Compound	Symmetry	Functional	Result
tetragonal La2Rh4GaSb3	P-4m2	DFT-r2SCAN	resistivity times mean free path along worst axis 46.1 ×10⁻¹⁶ Ω m²; spin polarisation of current 6 %
tetragonal HfPd6In	P4/mmm	DFT-r2SCAN	elastic constant (C11) 242 GPa; elastic constant (C12) 144 GPa; elastic constant (C13) 139 GPa; elastic constant (C33) 237 GPa; elastic constant (C44) 90.5 GPa; elastic constant (C66) 92.7 GPa
monoclinic NaCa2SbBr8	P2/m	r²SCAN+rVV10	electron density of states mass 2.2 m_e; effective density of conduction states at 300 K 8.3e+19 per cm³; distance to the next conduction band 0.45 eV; hole mass 1.3 m_e; hole density of states mass 1.5 m_e; effective density of valence states at 300 K 4.5e+19 per cm³
rhombohedral K3La3HfSe8	R-3m	r²SCAN with spin–orbit coupling	r2SCAN gap with the coupling 2.00 eV
CsTaVS5	P-1	r²SCAN+rVV10	electrons per atom (filled shells, Cs 5p) 6.0; band centre from the valence band top (filled shells, Cs 5p) -8.05 eV; electrons per atom (filled shells, Ta 5d) 3.5; electrons per atom (filled shells, V 3d) 3.7; band centre from the valence band top (filled shells, V 3d) -2.62 eV; electrons per atom (filled shells, S 3p) 4.6
monoclinic LaCuSe2	P2/m	r²SCAN+rVV10	mean electron effective mass 0.54 electron masses
tetragonal ZrZn11	I41/amd	DFT-r2SCAN	plasma frequency 3.51 eV; rms Fermi velocity 5.26 ×10⁵ m/s; resistivity times mean free path 22.8 ×10⁻¹⁶ Ω m²; lowest plasma frequency 3.37 eV; highest plasma frequency 3.77 eV; resistivity times mean free path along best axis 19.4 ×10⁻¹⁶ Ω m²
K4NaHg3F12	Im-3m	DFT-r2SCAN	electrons per atom (filled shells, K 3p) 6.0; band centre from the Fermi level (filled shells, K 3p) -11.95 eV; electrons per atom (filled shells, Hg 5d) 9.8; band centre from the Fermi level (filled shells, Hg 5d) -4.67 eV; electrons per atom (filled shells, F 2p) 5.7; band centre from the Fermi level (filled shells, F 2p) -2.79 eV